## Zr6ZnBi2 [P-62m]
LDA results
density of states within about 0.2 eV of the Fermi energy: 0.607 states/eV per atom